Calculated properties

In2Al6P5As3 (space group P3m1), In_P^× (site 5 of 5), 48-atom cell by MGGAC (remark: doubtful) -> M_tot per cell 2.005 μB
ringwoodite (Mg2SiO4), Bi_Mg, 25% Bi by r²SCAN -> M_tot per cell 1 μB, maximum atom-resolved spin moment 0.205 μB
AcMnOTe2 (space group C2/m), Ar_i^×, 30-atom cell by HSE06 (remark: not the ground state) -> M_tot per cell 25.84 μB, maximum atom-resolved spin moment 4.444 μB
Pb4SeTe3 (space group Pmmm), neutral Pb vacancy (site 3 of 3), 32-atom cell by PBEsol (remark: doubtful: the moment doesn't fit the electron count, so bands are partly filled on this k-mesh) -> M_tot per cell 0.894 μB, maximum atom-resolved spin moment 0.114 μB
cobalt yellow (K3CoN6O12), V_K^× (site 2 of 2), 44-atom cell by PBEsol -> M_tot per cell 1 μB, maximum atom-resolved spin moment 0.031 μB
SrSc2O4 (space group Cmcm), Pb substituting for Sc, 1 in 12 by PBEsol (remark: doubtful: the moment doesn't fit the electron count, so bands are partly filled on this k-mesh) -> M_tot per cell 0.782 μB, maximum atom-resolved spin moment 0.133 μB
NaAgV2O4F4 (space group P2/c), Hf_V, 1 in 8 by r²SCAN -> M_tot per cell 1 μB, maximum atom-resolved spin moment 0.274 μB
MnPdO4 (space group P2_1/c), Mn_Pd^×, 36-atom cell by BEEF-vdW -> M_tot per cell 2.999 μB, maximum atom-resolved spin moment 2.609 μB
SeS (space group P212121), P substituting for S (site 2 of 2), 1 in 16 by r²SCAN+D3(BJ) -> M_tot per cell 1 μB, maximum atom-resolved spin moment 0.270 μB
In12Ga3Si2N13 (space group C2), far pair by r²SCAN+D4 -> M_tot per cell 2 μB, maximum atom-resolved spin moment 0.246 μB, binding energy Eb of the defect pair (negative for attraction) -0.603 eV
NaCuMnSe2 (space group Cm), Se_i^×, 30-atom cell by BEEF-vdW -> M_tot per cell 0.002 μB, maximum atom-resolved spin moment 3.939 μB
InAl5N4As2 (space group R3), Zn substituting for Al (site 2 of 3), 1 in 10 by PBEsol (remark: doubtful) -> M_tot per cell 0.248 μB, maximum atom-resolved spin moment 0.051 μB
Fe2CoPt (space group I-4m2), Fe_Pt^×, 36-atom cell by PBEsol (remark: doubtful) -> M_tot per cell 67.67 μB
H8CdCuO4Cl4 (space group P-1), S_O (2-fold site), 1 in 8 by PBEsol -> M_tot per cell 2 μB, maximum atom-resolved spin moment 0.583 μB
Mg2OS (space group Pmmn), As_S, 1 in 8 by r²SCAN -> M_tot per cell 1 μB, maximum atom-resolved spin moment 0.394 μB
chalcopyrite MgSiAs2, Sc_Mg, 1 in 16 by SCAN+rVV10 (remark: doubtful: the moment doesn't fit the electron count, so bands are partly filled on this k-mesh) -> M_tot per cell 0.749 μB, maximum atom-resolved spin moment 0.385 μB